First-principles data

Boltzmann equation in the hybrid HSE06, with N's mass set to 7 predicts that ZnTiN2 (Pna21) (temperature: 300, mass of: N, mass: 7.0) has a HSE06 Boltzmann-transport mean phonon thermal conductivity at 300 K with mass substitution on one element of 29.32 W m⁻¹ K⁻¹, a phonon thermal conductivity κph in the best heat-conducting direction at 300 K from HSE06 Boltzmann transport, with the mass of one atomic species altered of 29.63 W m⁻¹ K⁻¹, a smallest eigenvalue of κ_lat (HSE06, phonon BTE, T = 300 K, one element's mass altered) of 29.08 W m⁻¹ K⁻¹, a κL,max/κL,min at 300 K (HSE06 phonon BTE, mass of one element altered) of 1.02, a directionally averaged lattice thermal conductivity of the isotopically pure crystal at 300 K from the Boltzmann transport equation using HSE06, with an altered atomic mass for one element of 31.11 W m⁻¹ K⁻¹ and a HSE06-BTE average phonon linewidth normalized by frequency at 300 K with mass substitution on one element of 0.77 %. Boltzmann equation in the hybrid HSE06, with Mg's mass set to 112.4 gives karrooite (MgTi2O5) (Cmcm) (temperature: 300, mass of: Mg, mass: 112.4) a HSE06 Boltzmann-transport mean phonon thermal conductivity at 300 K with mass substitution on one element of 7.64 W m⁻¹ K⁻¹, a phonon thermal conductivity κph in the best heat-conducting direction at 300 K from HSE06 Boltzmann transport, with the mass of one atomic species altered of 8.46 W m⁻¹ K⁻¹, a smallest eigenvalue of κ_lat (HSE06, phonon BTE, T = 300 K, one element's mass altered) of 7.00 W m⁻¹ K⁻¹, a κL,max/κL,min at 300 K (HSE06 phonon BTE, mass of one element altered) of 1.21, a directionally averaged lattice thermal conductivity of the isotopically pure crystal at 300 K from the Boltzmann transport equation using HSE06, with an altered atomic mass for one element of 7.74 W m⁻¹ K⁻¹ and a HSE06-BTE average phonon linewidth normalized by frequency at 300 K with mass substitution on one element of 3.04 %. Boltzmann equation in the hybrid HSE06, with Si's mass set to 72.6 predicts that tetragonal BeZnSi2As4 (I-42m) (temperature: 300, mass of: Si, mass: 72.6) has a HSE06 Boltzmann-transport mean phonon thermal conductivity at 300 K with mass substitution on one element of 35.32 W m⁻¹ K⁻¹, a phonon thermal conductivity κph in the best heat-conducting direction at 300 K from HSE06 Boltzmann transport, with the mass of one atomic species altered of 37.90 W m⁻¹ K⁻¹, a smallest eigenvalue of κ_lat (HSE06, phonon BTE, T = 300 K, one element's mass altered) of 30.17 W m⁻¹ K⁻¹, a κL,max/κL,min at 300 K (HSE06 phonon BTE, mass of one element altered) of 1.26, a directionally averaged lattice thermal conductivity of the isotopically pure crystal at 300 K from the Boltzmann transport equation using HSE06, with an altered atomic mass for one element of 36.49 W m⁻¹ K⁻¹ and a HSE06-BTE average phonon linewidth normalized by frequency at 300 K with mass substitution on one element of 0.40 %. Boltzmann equation in the hybrid HSE06, with Cu's mass set to 127.1 gives orthorhombic RbGd2CuS4 (Cmcm) (temperature: 300, mass of: Cu, mass: 127.1) (remark: without scattering by spins) a HSE06 Boltzmann-transport mean phonon thermal conductivity at 300 K with mass substitution on one element of 2.43 W m⁻¹ K⁻¹, a phonon thermal conductivity κph in the best heat-conducting direction at 300 K from HSE06 Boltzmann transport, with the mass of one atomic species altered of 3.38 W m⁻¹ K⁻¹, a smallest eigenvalue of κ_lat (HSE06, phonon BTE, T = 300 K, one element's mass altered) of 1.79 W m⁻¹ K⁻¹, a κL,max/κL,min at 300 K (HSE06 phonon BTE, mass of one element altered) of 1.89, a directionally averaged lattice thermal conductivity of the isotopically pure crystal at 300 K from the Boltzmann transport equation using HSE06, with an altered atomic mass for one element of 2.45 W m⁻¹ K⁻¹ and a κ_lat(300 K) along the a axis from the BTE with HSE06 force constants and mass substitution on one element of 3.38 W m⁻¹ K⁻¹. Boltzmann equation in the hybrid HSE06, with S's mass set to 79 predicts that Cd2ZnS3 (Imm2) (temperature: 300, mass of: S, mass: 79.0) has a HSE06 Boltzmann-transport mean phonon thermal conductivity at 300 K with mass substitution on one element of 8.29 W m⁻¹ K⁻¹, a phonon thermal conductivity κph in the best heat-conducting direction at 300 K from HSE06 Boltzmann transport, with the mass of one atomic species altered of 8.64 W m⁻¹ K⁻¹, a smallest eigenvalue of κ_lat (HSE06, phonon BTE, T = 300 K, one element's mass altered) of 7.90 W m⁻¹ K⁻¹, a κL,max/κL,min at 300 K (HSE06 phonon BTE, mass of one element altered) of 1.09, a directionally averaged lattice thermal conductivity of the isotopically pure crystal at 300 K from the Boltzmann transport equation using HSE06, with an altered atomic mass for one element of 8.43 W m⁻¹ K⁻¹ and a HSE06-BTE average phonon linewidth normalized by frequency at 300 K with mass substitution on one element of 1.42 %. Boltzmann equation in the hybrid HSE06, with Te's mass set to 32.1 gives orthorhombic BaYCuTe3 (Cmcm) (temperature: 300, mass of: Te, mass: 32.1) a HSE06 Boltzmann-transport mean phonon thermal conductivity at 300 K with mass substitution on one element of 1.55 W m⁻¹ K⁻¹, a phonon thermal conductivity κph in the best heat-conducting direction at 300 K from HSE06 Boltzmann transport, with the mass of one atomic species altered of 2.42 W m⁻¹ K⁻¹, a smallest eigenvalue of κ_lat (HSE06, phonon BTE, T = 300 K, one element's mass altered) of 0.99 W m⁻¹ K⁻¹, a κL,max/κL,min at 300 K (HSE06 phonon BTE, mass of one element altered) of 2.43, a directionally averaged lattice thermal conductivity of the isotopically pure crystal at 300 K from the Boltzmann transport equation using HSE06, with an altered atomic mass for one element of 1.56 W m⁻¹ K⁻¹ and a HSE06-BTE average phonon linewidth normalized by frequency at 300 K with mass substitution on one element of 2.49 %. Boltzmann equation in the hybrid HSE06, with La's mass set to 45 gives rhombohedral lanthanum chromium borate (R32) (temperature: 300, mass of: La, mass: 45.0) (remark: without scattering by spins) a HSE06 Boltzmann-transport mean phonon thermal conductivity at 300 K with mass substitution on one element of 11.10 W m⁻¹ K⁻¹, a phonon thermal conductivity κph in the best heat-conducting direction at 300 K from HSE06 Boltzmann transport, with the mass of one atomic species altered of 12.21 W m⁻¹ K⁻¹, a smallest eigenvalue of κ_lat (HSE06, phonon BTE, T = 300 K, one element's mass altered) of 10.54 W m⁻¹ K⁻¹, a κL,max/κL,min at 300 K (HSE06 phonon BTE, mass of one element altered) of 1.16, a directionally averaged lattice thermal conductivity of the isotopically pure crystal at 300 K from the Boltzmann transport equation using HSE06, with an altered atomic mass for one element of 11.17 W m⁻¹ K⁻¹ and a κ_lat(300 K) along the a axis from the BTE with HSE06 force constants and mass substitution on one element of 10.54 W m⁻¹ K⁻¹. Boltzmann equation in the hybrid HSE06, with Ge's mass set to 47.9 predicts that manganese metagermanate ilmenite (temperature: 300, mass of: Ge, mass: 47.9) (remark: without scattering by spins) has a HSE06 Boltzmann-transport mean phonon thermal conductivity at 300 K with mass substitution on one element of 10.20 W m⁻¹ K⁻¹, a phonon thermal conductivity κph in the best heat-conducting direction at 300 K from HSE06 Boltzmann transport, with the mass of one atomic species altered of 11.28 W m⁻¹ K⁻¹, a smallest eigenvalue of κ_lat (HSE06, phonon BTE, T = 300 K, one element's mass altered) of 8.02 W m⁻¹ K⁻¹, a κL,max/κL,min at 300 K (HSE06 phonon BTE, mass of one element altered) of 1.41, a directionally averaged lattice thermal conductivity of the isotopically pure crystal at 300 K from the Boltzmann transport equation using HSE06, with an altered atomic mass for one element of 10.24 W m⁻¹ K⁻¹ and a κ_lat(300 K) along the a axis from the BTE with HSE06 force constants and mass substitution on one element of 11.28 W m⁻¹ K⁻¹. Boltzmann equation in the hybrid HSE06, with S's mass set to 128 gives Zn2SiS4 (I-42m) (temperature: 300, mass of: S, mass: 128.0) a HSE06 Boltzmann-transport mean phonon thermal conductivity at 300 K with mass substitution on one element of 7.74 W m⁻¹ K⁻¹, a phonon thermal conductivity κph in the best heat-conducting direction at 300 K from HSE06 Boltzmann transport, with the mass of one atomic species altered of 10.19 W m⁻¹ K⁻¹, a smallest eigenvalue of κ_lat (HSE06, phonon BTE, T = 300 K, one element's mass altered) of 6.51 W m⁻¹ K⁻¹, a κL,max/κL,min at 300 K (HSE06 phonon BTE, mass of one element altered) of 1.56, a directionally averaged lattice thermal conductivity of the isotopically pure crystal at 300 K from the Boltzmann transport equation using HSE06, with an altered atomic mass for one element of 7.87 W m⁻¹ K⁻¹ and a HSE06-BTE average phonon linewidth normalized by frequency at 300 K with mass substitution on one element of 0.94 %. Boltzmann equation in the hybrid HSE06, with Li's mass set to 28 predicts that tetragonal RbLiSe (P4/nmm) (temperature: 300, mass of: Li, mass: 28.0) has a HSE06 Boltzmann-transport mean phonon thermal conductivity at 300 K with mass substitution on one element of 1.37 W m⁻¹ K⁻¹, a phonon thermal conductivity κph in the best heat-conducting direction at 300 K from HSE06 Boltzmann transport, with the mass of one atomic species altered of 1.62 W m⁻¹ K⁻¹, a smallest eigenvalue of κ_lat (HSE06, phonon BTE, T = 300 K, one element's mass altered) of 0.88 W m⁻¹ K⁻¹, a κL,max/κL,min at 300 K (HSE06 phonon BTE, mass of one element altered) of 1.84, a directionally averaged lattice thermal conductivity of the isotopically pure crystal at 300 K from the Boltzmann transport equation using HSE06, with an altered atomic mass for one element of 1.39 W m⁻¹ K⁻¹ and a HSE06-BTE average phonon linewidth normalized by frequency at 300 K with mass substitution on one element of 3.19 %. Boltzmann equation in the hybrid HSE06, with Na's mass set to 137 gives orthorhombic NaPtGaO4 (Imma) (temperature: 300, mass of: Na, mass: 137.0) a HSE06 Boltzmann-transport mean phonon thermal conductivity at 300 K with mass substitution on one element of 12.36 W m⁻¹ K⁻¹, a phonon thermal conductivity κph in the best heat-conducting direction at 300 K from HSE06 Boltzmann transport, with the mass of one atomic species altered of 14.74 W m⁻¹ K⁻¹, a smallest eigenvalue of κ_lat (HSE06, phonon BTE, T = 300 K, one element's mass altered) of 11.12 W m⁻¹ K⁻¹, a κL,max/κL,min at 300 K (HSE06 phonon BTE, mass of one element altered) of 1.33, a directionally averaged lattice thermal conductivity of the isotopically pure crystal at 300 K from the Boltzmann transport equation using HSE06, with an altered atomic mass for one element of 12.41 W m⁻¹ K⁻¹ and a HSE06-BTE average phonon linewidth normalized by frequency at 300 K with mass substitution on one element of 1.13 %. Boltzmann equation in the hybrid HSE06, with S's mass set to 128 gives defect chalcopyrite manganese thiogallate (temperature: 300, grain: 50, mass of: S, mass: 128.0) (remark: without scattering by spins) a HSE06 Boltzmann-transport mean phonon thermal conductivity at 300 K with mass substitution on one element of 7.30 W m⁻¹ K⁻¹, a phonon thermal conductivity κph in the best heat-conducting direction at 300 K from HSE06 Boltzmann transport, with the mass of one atomic species altered of 8.75 W m⁻¹ K⁻¹, a smallest eigenvalue of κ_lat (HSE06, phonon BTE, T = 300 K, one element's mass altered) of 6.58 W m⁻¹ K⁻¹, a κL,max/κL,min at 300 K (HSE06 phonon BTE, mass of one element altered) of 1.33, a directionally averaged lattice thermal conductivity of the isotopically pure crystal at 300 K from the Boltzmann transport equation using HSE06, with an altered atomic mass for one element of 7.38 W m⁻¹ K⁻¹ and a κ_lat(300 K) along the a axis from the BTE with HSE06 force constants and mass substitution on one element of 6.58 W m⁻¹ K⁻¹. Boltzmann equation in the hybrid HSE06, with Ag's mass set to 63.5 predicts that AgAl3As2Se2 (P-4m2) (temperature: 300, grain: 20, mass of: Ag, mass: 63.5) has a HSE06 Boltzmann-transport mean phonon thermal conductivity at 300 K with mass substitution on one element of 3.99 W m⁻¹ K⁻¹, a phonon thermal conductivity κph in the best heat-conducting direction at 300 K from HSE06 Boltzmann transport, with the mass of one atomic species altered of 5.00 W m⁻¹ K⁻¹, a smallest eigenvalue of κ_lat (HSE06, phonon BTE, T = 300 K, one element's mass altered) of 1.96 W m⁻¹ K⁻¹, a κL,max/κL,min at 300 K (HSE06 phonon BTE, mass of one element altered) of 2.54, a directionally averaged lattice thermal conductivity of the isotopically pure crystal at 300 K from the Boltzmann transport equation using HSE06, with an altered atomic mass for one element of 4.01 W m⁻¹ K⁻¹ and a HSE06-BTE average phonon linewidth normalized by frequency at 300 K with mass substitution on one element of 2.32 %. Boltzmann equation in the hybrid HSE06, with Zn's mass set to 24.3 gives ilmenite-type zinc metastannate (R-3) (temperature: 300, mass of: Zn, mass: 24.3) a HSE06 Boltzmann-transport mean phonon thermal conductivity at 300 K with mass substitution on one element of 8.32 W m⁻¹ K⁻¹, a phonon thermal conductivity κph in the best heat-conducting direction at 300 K from HSE06 Boltzmann transport, with the mass of one atomic species altered of 9.29 W m⁻¹ K⁻¹, a smallest eigenvalue of κ_lat (HSE06, phonon BTE, T = 300 K, one element's mass altered) of 6.37 W m⁻¹ K⁻¹, a κL,max/κL,min at 300 K (HSE06 phonon BTE, mass of one element altered) of 1.46, a directionally averaged lattice thermal conductivity of the isotopically pure crystal at 300 K from the Boltzmann transport equation using HSE06, with an altered atomic mass for one element of 8.41 W m⁻¹ K⁻¹ and a HSE06-BTE average phonon linewidth normalized by frequency at 300 K with mass substitution on one element of 2.09 %. Boltzmann equation in the hybrid HSE06, with Cd's mass set to 65 predicts that monoclinic Cu2CdSiTe2S2 (C2) (temperature: 300, mass of: Cd, mass: 65.0) has a HSE06 Boltzmann-transport mean phonon thermal conductivity at 300 K with mass substitution on one element of 3.64 W m⁻¹ K⁻¹, a phonon thermal conductivity κph in the best heat-conducting direction at 300 K from HSE06 Boltzmann transport, with the mass of one atomic species altered of 3.80 W m⁻¹ K⁻¹, a smallest eigenvalue of κ_lat (HSE06, phonon BTE, T = 300 K, one element's mass altered) of 3.36 W m⁻¹ K⁻¹, a κL,max/κL,min at 300 K (HSE06 phonon BTE, mass of one element altered) of 1.13, a directionally averaged lattice thermal conductivity of the isotopically pure crystal at 300 K from the Boltzmann transport equation using HSE06, with an altered atomic mass for one element of 3.68 W m⁻¹ K⁻¹ and a HSE06-BTE average phonon linewidth normalized by frequency at 300 K with mass substitution on one element of 3.17 %. Boltzmann equation in the hybrid HSE06, with La's mass set to 45 predicts that pyrochlore lanthanum hafnate (temperature: 300, grain: 20, mass of: La, mass: 45.0) has a HSE06 Boltzmann-transport mean phonon thermal conductivity at 300 K with mass substitution on one element of 3.04 W m⁻¹ K⁻¹, a phonon thermal conductivity κph in the best heat-conducting direction at 300 K from HSE06 Boltzmann transport, with the mass of one atomic species altered of 3.04 W m⁻¹ K⁻¹, a smallest eigenvalue of κ_lat (HSE06, phonon BTE, T = 300 K, one element's mass altered) of 3.04 W m⁻¹ K⁻¹, a κL,max/κL,min at 300 K (HSE06 phonon BTE, mass of one element altered) of 1.00, a directionally averaged lattice thermal conductivity of the isotopically pure crystal at 300 K from the Boltzmann transport equation using HSE06, with an altered atomic mass for one element of 3.04 W m⁻¹ K⁻¹ and a HSE06-BTE average phonon linewidth normalized by frequency at 300 K with mass substitution on one element of 5.22 %. Boltzmann equation in the hybrid HSE06, with Cd's mass set to 24.3 gives tetragonal BeCdGe2As4 (I-42m) (temperature: 300, mass of: Cd, mass: 24.3) a HSE06 Boltzmann-transport mean phonon thermal conductivity at 300 K with mass substitution on one element of 27.01 W m⁻¹ K⁻¹, a phonon thermal conductivity κph in the best heat-conducting direction at 300 K from HSE06 Boltzmann transport, with the mass of one atomic species altered of 29.18 W m⁻¹ K⁻¹, a smallest eigenvalue of κ_lat (HSE06, phonon BTE, T = 300 K, one element's mass altered) of 22.66 W m⁻¹ K⁻¹, a κL,max/κL,min at 300 K (HSE06 phonon BTE, mass of one element altered) of 1.29, a directionally averaged lattice thermal conductivity of the isotopically pure crystal at 300 K from the Boltzmann transport equation using HSE06, with an altered atomic mass for one element of 27.81 W m⁻¹ K⁻¹ and a HSE06-BTE average phonon linewidth normalized by frequency at 300 K with mass substitution on one element of 0.50 %. Boltzmann equation in the hybrid HSE06, with Ga's mass set to 27 gives GaAl4Sb5 (Imm2) (temperature: 300, mass of: Ga, mass: 27.0) a HSE06 Boltzmann-transport mean phonon thermal conductivity at 300 K with mass substitution on one element of 49.08 W m⁻¹ K⁻¹, a phonon thermal conductivity κph in the best heat-conducting direction at 300 K from HSE06 Boltzmann transport, with the mass of one atomic species altered of 54.07 W m⁻¹ K⁻¹, a smallest eigenvalue of κ_lat (HSE06, phonon BTE, T = 300 K, one element's mass altered) of 42.19 W m⁻¹ K⁻¹, a κL,max/κL,min at 300 K (HSE06 phonon BTE, mass of one element altered) of 1.28, a directionally averaged lattice thermal conductivity of the isotopically pure crystal at 300 K from the Boltzmann transport equation using HSE06, with an altered atomic mass for one element of 51.07 W m⁻¹ K⁻¹ and a HSE06-BTE average phonon linewidth normalized by frequency at 300 K with mass substitution on one element of 0.18 %. Boltzmann equation in the hybrid HSE06, with Zn's mass set to 24.3 predicts that trigonal ZnHfN2 (P3m1) (temperature: 300, mass of: Zn, mass: 24.3) has a HSE06 Boltzmann-transport mean phonon thermal conductivity at 300 K with mass substitution on one element of 13.84 W m⁻¹ K⁻¹, a phonon thermal conductivity κph in the best heat-conducting direction at 300 K from HSE06 Boltzmann transport, with the mass of one atomic species altered of 14.18 W m⁻¹ K⁻¹, a smallest eigenvalue of κ_lat (HSE06, phonon BTE, T = 300 K, one element's mass altered) of 13.67 W m⁻¹ K⁻¹, a κL,max/κL,min at 300 K (HSE06 phonon BTE, mass of one element altered) of 1.04, a directionally averaged lattice thermal conductivity of the isotopically pure crystal at 300 K from the Boltzmann transport equation using HSE06, with an altered atomic mass for one element of 13.93 W m⁻¹ K⁻¹ and a HSE06-BTE average phonon linewidth normalized by frequency at 300 K with mass substitution on one element of 2.74 %.